At the transition-state theory on rev-vdW-DF2//r²SCAN+rVV10 level, pentakis(dimethylamido)tantalum adsorbed on amorphous Si$_{3}$N$_{4}$ surface with 4.3 NH$_{2}$ nm⁻² and 4.3 NH nm⁻² (at a gas pressure of 10 Pa, in a 1.16 nm² simulation cell) (remark: not checked against measurements; one patch of a glass that a learned potential made; the slab has a lower form) shows a common logarithm of the fraction of sites occupied by the intact molecule at equilibrium at 250 °C, disregarding reactions of -7.6.
According to transition-state theory on optB88-vdW//r²SCAN+rVV10, H2O adsorbed on a full inhibitor layer of hexamethyldisilazane (bound by SiMe3(NHSiMe3) → Si2C6H18N* + ½ H2; 2.0 per nm²) on W (110), bare (at a gas pressure of 10 Pa, in a 1.48 nm² simulation cell) (remark: r2SCAN+rVV10 missed its lab check on layers' densities and losses; includes a rearrangement of the surface; some of the layer's molecules broke further as it was packed) has a common logarithm of the fraction of sites occupied by the intact molecule at equilibrium at 250 °C, disregarding reactions of -6.7.
At the transition-state theory on rev-vdW-DF2//r²SCAN+rVV10 level, (1-ethyl-1,4-cyclohexadiene)(ethylbenzene)ruthenium adsorbed on a full inhibitor layer of trimethoxy(propyl)silane (bound by Si(nPr)(OMe)3 → SiC6H15O3* + ½ H2; 1.9 per nm²) on Ru (0001), bare (at a gas pressure of 10 Pa, in a 1.57 nm² simulation cell) (remark: not checked against measurements; with estimated vibrations) shows a common logarithm of the fraction of sites occupied by the intact molecule at equilibrium at 250 °C, disregarding reactions of -9.0.
According to transition-state theory on rev-vdW-DF2//r²SCAN+rVV10, H2O adsorbed on a full inhibitor layer of pyridine (bound by pyridine → C5H4N* + ½ H2; 4.5 per nm²) on TiN(100) (clean surface) (at a gas pressure of 10 Pa, in a 1.78 nm² simulation cell) (remark: r2SCAN+rVV10 missed its lab check on layers' densities and losses) has a common logarithm of the fraction of sites occupied by the intact molecule at equilibrium at 250 °C, disregarding reactions of -4.7.
At the transition-state theory on rev-vdW-DF2//r²SCAN+rVV10 level, bis(tert-butylimido)bis(dimethylamido)molybdenum adsorbed on a full inhibitor layer of bis(dimethylamino)dimethylsilane (bound by SiMe2(NMe2)2 → SiC6H17N2* + ½ H2; 2.0 per nm²), less one molecule per cell, on Mo (110), bare (at a gas pressure of 10 Pa, in a 1.54 nm² simulation cell) (remark: not checked against measurements; the inhibitors move aside, over an unknown barrier; with estimated vibrations) shows a common logarithm of the fraction of sites occupied by the intact molecule at equilibrium at 250 °C, disregarding reactions of -7.7.
At the transition-state theory on HSE06-D3(BJ)//r²SCAN+rVV10 level, (cyclopentadienyl)trimethoxohafnium adsorbed on a full inhibitor layer of (dimethylamino)trimethylsilane (bound by SiMe3(NMe2) + H* → SiC3H9* + C2H7N; 2.8 per nm²) on OH-terminated amorphous SiO$_{2}$ (4.1 OH nm⁻²) (at a gas pressure of 10 Pa, in a 1.45 nm² simulation cell) (remark: not checked against measurements; one patch of a glass that a learned potential made; the slab has a lower form; with estimated vibrations) shows a common logarithm of the fraction of sites occupied by the intact molecule at equilibrium at 250 °C, disregarding reactions of -7.9.
According to transition-state theory on rev-vdW-DF2//r²SCAN+rVV10, tricarbonyl(trimethylenemethane)ruthenium adsorbed on a full inhibitor layer of acetylacetone (enol) (bound by Hacac + OH* → C5H7O2* + H2O; 3.1 per nm²), less one molecule per cell, on OH-terminated amorphous Ta$_{2}$O$_{5}$ (4.7 OH nm⁻²) (at a gas pressure of 10 Pa, in a 1.27 nm² simulation cell) (remark: not checked against measurements; one patch of a glass that a learned potential made; the slab has a lower form; with estimated vibrations) has a common logarithm of the fraction of sites occupied by the intact molecule at equilibrium at 250 °C, disregarding reactions of -7.0.
At the transition-state theory on rev-vdW-DF2//r²SCAN+rVV10 level, MoO2Br2 adsorbed on Co (0001), bare (at a gas pressure of 10 Pa, in a 0.84 nm² simulation cell) (remark: this method missed its lab check on desorption; the adsorbed molecule has a nearly broken bond) shows a common logarithm of the fraction of sites occupied by the intact molecule at equilibrium at 250 °C, disregarding reactions of 0.0.
At the transition-state theory on r²SCAN+rVV10 level, H2O adsorbed on a full inhibitor layer of benzenethiol (bound by PhSH + OH* → C6H5S* + H2O; 4.2 per nm²) on OH-terminated amorphous HfO$_{2}$ (6.7 OH nm⁻²) (at a gas pressure of 10 Pa, in a 1.19 nm² simulation cell) (remark: this method missed its lab check on layers' densities and losses; one patch of a glass that a learned potential made) shows a common logarithm of the fraction of sites occupied by the intact molecule at equilibrium at 250 °C, disregarding reactions of -2.0.
According to transition-state theory on ωB97M-V//r²SCAN+rVV10, tricarbonyl(trimethylenemethane)ruthenium adsorbed on a full inhibitor layer of ethanol (bound by EtOH + OH* → C2H5O* + H2O; 4.1 per nm²) on OH-terminated amorphous TiO$_{2}$ (4.1 OH nm⁻²) (at a gas pressure of 10 Pa, in a 1.46 nm² simulation cell) (remark: not checked against measurements; one patch of a glass that a learned potential made; with estimated vibrations) has a common logarithm of the fraction of sites occupied by the intact molecule at equilibrium at 250 °C, disregarding reactions of -7.3.
According to transition-state theory on HSE06-D3(BJ)//r²SCAN+rVV10, (2,4-dimethylpentadienyl)(ethylcyclopentadienyl)ruthenium adsorbed on Cu$_{2}$O(100) with 5.6×10¹⁴ cm⁻² bridging OH (copper native oxide model) (at a gas pressure of 10 Pa, in a 1.43 nm² simulation cell) (remark: not checked against measurements; crowded by its periodic images) has a common logarithm of the fraction of sites occupied by the intact molecule at equilibrium at 250 °C, disregarding reactions of -2.6.
At the transition-state theory on optB88-vdW//r²SCAN+rVV10 level, tricarbonyl(trimethylenemethane)ruthenium adsorbed on a full inhibitor layer of 1-hexyne (bound by BuCCH → C6H9* + ½ H2; 6.1 per nm²), less one molecule per cell, on Cu (111), bare (at a gas pressure of 10 Pa, in a 1.48 nm² simulation cell) (remark: not checked against measurements; with estimated vibrations) shows a common logarithm of the fraction of sites occupied by the intact molecule at equilibrium at 250 °C, disregarding reactions of -8.2.
According to transition-state theory on optB88-vdW//r²SCAN+rVV10, MoO2Br2 adsorbed on a full inhibitor layer of bis(dimethylamino)dimethylsilane (bound by SiMe2(NMe2)2 + H* → SiC4H12N* + C2H7N; 1.8 per nm²) on amorphous Al2O3 with 7.2 OH per nm² (1.11 nm² cell, gas at 10 Pa) (remark: not checked against measurements; one patch of a glass that a learned potential made; the slab has a lower form; with estimated vibrations) has a common logarithm of the fraction of sites occupied by the intact molecule at equilibrium at 400 °C, disregarding reactions of -4.6.
At the transition-state theory on rev-vdW-DF2//r²SCAN+rVV10 level, (1,3-cyclohexadiene)(p-cymene)ruthenium adsorbed on silicon (100) surface, 2×1 dimer reconstruction, with one hydrogen atom on each dimer atom (at a gas pressure of 10 Pa, in a 1.18 nm² simulation cell) (remark: not checked against measurements; crowded by its periodic images) shows a common logarithm of the fraction of sites occupied by the intact molecule at equilibrium at 250 °C, disregarding reactions of -8.0.
At the transition-state theory on HSE06-D3(BJ)//r²SCAN+rVV10 level, bis(ethylcyclopentadienyl)ruthenium adsorbed on a full inhibitor layer of (dimethylamino)trimethylsilane (bound by SiMe3(NMe2) + H* → SiC3H9* + C2H7N; 3.0 per nm²), less one molecule per cell, on hydroxylated m-ZrO$_{2}$($\bar{1}$11) surface (4.5 bridging OH/nm²) (at a gas pressure of 10 Pa, in a 1.33 nm² simulation cell) (remark: not checked against measurements; with estimated vibrations) shows a common logarithm of the fraction of sites occupied by the intact molecule at equilibrium at 250 °C, disregarding reactions of -3.9.